| Formula | Space group | Case | Theory | Remark | Result |
|---|---|---|---|---|---|
| MnCo₄Al₂Ga | Pmmm, No. 47 | - | PET-OMat-S (machine-learned potential) | - | G_VRH 86.79 GPa; Young's modulus (Voigt–Reuss–Hill average) 222.9 GPa; VRH Poisson's ratio 0.284; longitudinal acoustic velocity (polycrystalline average) 6.256 km s⁻¹; aggregate shear-wave velocity V_S 3.436 km s⁻¹; Debye temperature from elastic wave velocities 502.3 K |
| Pt₂NiAgAl₆ | P3m1, No. 156 | - | MACE-MPA-0 (machine-learned potential) | - | G_VRH 60.59 GPa; Young's modulus (Voigt–Reuss–Hill average) 157.4 GPa; elastic stiffness c11 201.8 GPa; elastic stiffness c12 88.51 GPa; elastic stiffness c13 87.48 GPa; elastic stiffness c33 248.7 GPa |
| In₈N₃As₄Sb | P3m1, No. 156 | - | MACE-MPA-0 (machine-learned potential) | - | G_VRH 17.97 GPa; Young's modulus (Voigt–Reuss–Hill average) 49.08 GPa; elastic stiffness c11 83.18 GPa; elastic stiffness c12 47.60 GPa; elastic stiffness c13 45.77 GPa; elastic stiffness c33 106.8 GPa |
| Fe₂Ir | Cmcm, No. 63 | - | MACE-MPA-0 (machine-learned potential) | not the ground state | G_VRH 59.59 GPa; Young's modulus (Voigt–Reuss–Hill average) 153.8 GPa; VRH Poisson's ratio 0.290; longitudinal acoustic velocity (polycrystalline average) 3.925 km s⁻¹; aggregate shear-wave velocity V_S 2.134 km s⁻¹; Debye temperature from elastic wave velocities 302.6 K |
| Hf₃TiFe₄ | P4/mmm, No. 123 | - | SevenNet-l3i5 (machine-learned potential) | - | G_VRH 40.64 GPa; Young's modulus (Voigt–Reuss–Hill average) 113.5 GPa; elastic stiffness c11 268.4 GPa; elastic stiffness c12 124.6 GPa; elastic stiffness c13 142.9 GPa; elastic stiffness c33 301.5 GPa |
| Mn₂IrCo₂CuAl₂ | I222, No. 23 | - | SevenNet-0 (machine-learned potential) | - | G_VRH 34.64 GPa; Young's modulus (Voigt–Reuss–Hill average) 96.53 GPa; ω_max(Γ) of the simulation cell 306.6 cm^-1; total energy minus that of the P4̄m2 configuration in which 100% of pairs are unlike -8.189 meV atom⁻¹; VRH Poisson's ratio 0.393; longitudinal acoustic velocity (polycrystalline average) 4.725 km s⁻¹ |
| L21 TiFe₂Ge | - | - | DFT-LDA | - | G_VRH 141.1 GPa; Young's modulus (Voigt–Reuss–Hill average) 356.7 GPa; elastic stiffness c11 440.9 GPa; elastic stiffness c12 157.2 GPa; elastic stiffness c44 140.7 GPa; VRH Poisson's ratio 0.264 |
| MgZrSi₂O₇ | C2, No. 5 | - | MACE-MPA-0 (machine-learned potential) | - | G_VRH 62.42 GPa; Young's modulus (Voigt–Reuss–Hill average) 160.5 GPa; VRH Poisson's ratio 0.285; longitudinal acoustic velocity (polycrystalline average) 7.613 km s⁻¹; aggregate shear-wave velocity V_S 4.172 km s⁻¹; Debye temperature from elastic wave velocities 605.9 K |
| YAlTa2O8 | P2 | - | SevenNet-0 (machine-learned potential) | - | G_VRH 42.22 GPa; Young's modulus (Voigt–Reuss–Hill average) 117.0 GPa; VRH Poisson's ratio 0.386; longitudinal acoustic velocity (polycrystalline average) 5.669 km s⁻¹; aggregate shear-wave velocity V_S 2.443 km s⁻¹; Debye temperature from elastic wave velocities 360.5 K |
| Au₂Ag₃ | R3̄m, No. 166 | - | SevenNet-l3i5 (machine-learned potential) | - | G_VRH 19.17 GPa; Young's modulus (Voigt–Reuss–Hill average) 54.47 GPa; elastic stiffness c11 143.2 GPa; elastic stiffness c12 104.3 GPa; elastic stiffness c13 94.72 GPa; elastic stiffness c33 151.6 GPa |
| Ag₃SCl₂ | Immm, No. 71 | - | SevenNet-l3i5 (machine-learned potential) | doubtful: it relaxed to a cell whose proportions differ from the given one's by over 8% | G_VRH 7.49 GPa; Young's modulus (Voigt–Reuss–Hill average) 21.24 GPa; VRH Poisson's ratio 0.418; longitudinal acoustic velocity (polycrystalline average) 3.068 km s⁻¹; aggregate shear-wave velocity V_S 1.148 km s⁻¹; Debye temperature from elastic wave velocities 141.1 K |
| CsCdP₃O₆ | R3, No. 146 | - | MACE-MPA-0 (machine-learned potential) | - | G_VRH 11.61 GPa; Young's modulus (Voigt–Reuss–Hill average) 31.02 GPa; elastic stiffness c11 34.89 GPa; elastic stiffness c12 24.25 GPa; elastic stiffness c13 20.58 GPa; elastic stiffness c33 108.0 GPa |
| CsKMgPb | Ama2, No. 40 | - | r2SCAN meta-GGA | - | G_VRH 5.32 GPa; Young's modulus (Voigt–Reuss–Hill average) 13.88 GPa; energy per atom referenced to the P21/m structure 10.28 meV atom⁻¹; VRH Poisson's ratio 0.305; longitudinal acoustic velocity (polycrystalline average) 2.254 km s⁻¹ |
| MgGeS3 | C2/c | - | MACE-MPA-0 (machine-learned potential) | - | G_VRH 22.89 GPa; Young's modulus (Voigt–Reuss–Hill average) 58.89 GPa; VRH Poisson's ratio 0.286; longitudinal acoustic velocity (polycrystalline average) 5.049 km s⁻¹; aggregate shear-wave velocity V_S 2.762 km s⁻¹; Debye temperature from elastic wave velocities 330.4 K |
| Nb₈Re | I4/mmm, No. 139 | - | GFN1-xTB (tight binding) | - | G_VRH 44.43 GPa; Young's modulus (Voigt–Reuss–Hill average) 116.2 GPa; elastic stiffness c11 145.2 GPa; elastic stiffness c12 73.82 GPa; elastic stiffness c13 77.87 GPa; elastic stiffness c33 154.9 GPa |
| Ge₂SSe | P4/mmm, No. 123 | - | PET-OMAD-S (machine-learned potential) | - | G_VRH 34.75 GPa; Young's modulus (Voigt–Reuss–Hill average) 88.51 GPa; elastic stiffness c11 110.0 GPa; elastic stiffness c12 72.13 GPa; elastic stiffness c13 12.85 GPa; elastic stiffness c33 169.9 GPa |
| KTlHg2Sb2 | P-3m1 | - | DFT (PBEsol) | - | G_VRH 12.93 GPa; Young's modulus (Voigt–Reuss–Hill average) 33.14 GPa; elastic stiffness c11 68.82 GPa; elastic stiffness c12 37.59 GPa; elastic stiffness c13 13.69 GPa; elastic stiffness c33 19.55 GPa |
| IrPd₃Ni | Cm, No. 8 | - | MACE-MPA-0 (machine-learned potential) | - | G_VRH 71.09 GPa; Young's modulus (Voigt–Reuss–Hill average) 190.0 GPa; VRH Poisson's ratio 0.336; longitudinal acoustic velocity (polycrystalline average) 4.668 km s⁻¹; aggregate shear-wave velocity V_S 2.320 km s⁻¹; Debye temperature from elastic wave velocities 319.1 K |
| B₂AsSb | R3m, No. 160 | - | PET-MAD-S 1.6 (machine-learned potential) | - | G_VRH 96.16 GPa; Young's modulus (Voigt–Reuss–Hill average) 226.7 GPa; elastic stiffness c11 252.7 GPa; elastic stiffness c12 56.85 GPa; elastic stiffness c13 38.43 GPa; elastic stiffness c33 285.7 GPa |
| Ni₃AgCu₂ | P3m1, No. 156 | - | MACE-MPA-0 (machine-learned potential) | - | G_VRH 60.85 GPa; Young's modulus (Voigt–Reuss–Hill average) 160.7 GPa; elastic stiffness c11 259.2 GPa; elastic stiffness c12 117.5 GPa; elastic stiffness c13 84.21 GPa; elastic stiffness c33 255.2 GPa |
| CoNi₂Pb | P4/mmm, No. 123 | - | SevenNet-l3i5 (machine-learned potential) | - | G_VRH 52.20 GPa; Young's modulus (Voigt–Reuss–Hill average) 138.9 GPa; elastic stiffness c11 184.8 GPa; elastic stiffness c12 111.1 GPa; elastic stiffness c13 108.8 GPa; elastic stiffness c33 202.7 GPa |
| CdNi₂Br₆ | P3̄1m, No. 162 | - | rVV10 | - | G_VRH 11.24 GPa; Young's modulus (Voigt–Reuss–Hill average) 29.56 GPa; elastic stiffness c11 69.14 GPa; elastic stiffness c12 24.51 GPa; elastic stiffness c13 12.26 GPa; elastic stiffness c33 29.55 GPa |
| Hg₅S₂Te₃ | I4̄m2, No. 119 | - | Stillinger-Weber (force field) | - | G_VRH 16.31 GPa; Young's modulus (Voigt–Reuss–Hill average) 44.12 GPa; elastic stiffness c11 70.20 GPa; elastic stiffness c12 34.86 GPa; elastic stiffness c13 42.62 GPa; elastic stiffness c33 67.34 GPa |
| TaMo₈ | I4/mmm, No. 139 | - | EAM (force field) | - | G_VRH 116.2 GPa; Young's modulus (Voigt–Reuss–Hill average) 302.8 GPa; elastic stiffness c11 423.3 GPa; elastic stiffness c12 172.0 GPa; elastic stiffness c13 171.3 GPa; elastic stiffness c33 420.4 GPa |
| RuPtNi₄ | C2/m, No. 12 | - | MACE-MPA-0 (machine-learned potential) | - | G_VRH 98.01 GPa; Young's modulus (Voigt–Reuss–Hill average) 256.1 GPa; VRH Poisson's ratio 0.306; longitudinal acoustic velocity (polycrystalline average) 5.440 km s⁻¹; aggregate shear-wave velocity V_S 2.874 km s⁻¹; Debye temperature from elastic wave velocities 413.4 K |
| Sn3CoNi12 | P4/mmm | - | SevenNet-0 (machine-learned potential) | - | G_VRH 53.19 GPa; Young's modulus (Voigt–Reuss–Hill average) 145.6 GPa; elastic stiffness c11 240.8 GPa; elastic stiffness c12 156.4 GPa; elastic stiffness c13 161.8 GPa; elastic stiffness c33 221.6 GPa |
| Al₂GeSe | I4̄2d, No. 122 | - | SevenNet-0 (machine-learned potential) | - | G_VRH 17.24 GPa; Young's modulus (Voigt–Reuss–Hill average) 46.20 GPa; elastic stiffness c11 66.59 GPa; elastic stiffness c12 45.97 GPa; elastic stiffness c13 38.57 GPa; elastic stiffness c33 57.88 GPa |
| Pb₇SnSe₈ | Fm3̄m, No. 225 | on the lattice of Pb7SnS8 | DFT (PBEsol) | - | G_VRH 36.27 GPa; Young's modulus (Voigt–Reuss–Hill average) 94.92 GPa; elastic stiffness c11 214.4 GPa; elastic stiffness c12 16.80 GPa; elastic stiffness c44 15.66 GPa; VRH Poisson's ratio 0.309 |
| Ga₂AlP₃ | C222, No. 21 | - | PET-OMat-S (machine-learned potential) | - | G_VRH 49.02 GPa; Young's modulus (Voigt–Reuss–Hill average) 121.4 GPa; VRH Poisson's ratio 0.238; theoretical Vickers hardness (H_v, empirical model) 7.403 GPa; longitudinal acoustic velocity (polycrystalline average) 6.439 km s⁻¹; aggregate shear-wave velocity V_S 3.776 km s⁻¹ |
| FeCu2 | P21/m | - | PET-OMat-S (machine-learned potential) | not the ground state | G_VRH 58.29 GPa; Young's modulus (Voigt–Reuss–Hill average) 154.2 GPa; ω_max(Γ) of the simulation cell 262.6 cm^-1; VRH Poisson's ratio 0.323; longitudinal acoustic velocity (polycrystalline average) 5.101 km s⁻¹; aggregate shear-wave velocity V_S 2.608 km s⁻¹ |
| Nb₃WO₆ | R3, No. 146 | - | PET-OMAD-S (machine-learned potential) | - | G_VRH 98.46 GPa; Young's modulus (Voigt–Reuss–Hill average) 260.9 GPa; elastic stiffness c11 315.5 GPa; elastic stiffness c12 194.1 GPa; elastic stiffness c13 203.7 GPa; elastic stiffness c33 424.7 GPa |
| Pt5Cu | Cmmm | - | SevenNet-l3i5 (machine-learned potential) | - | G_VRH 62.11 GPa; Young's modulus (Voigt–Reuss–Hill average) 170.4 GPa; VRH Poisson's ratio 0.372; longitudinal acoustic velocity (polycrystalline average) 4.000 km s⁻¹; aggregate shear-wave velocity V_S 1.808 km s⁻¹; Debye temperature from elastic wave velocities 245.4 K |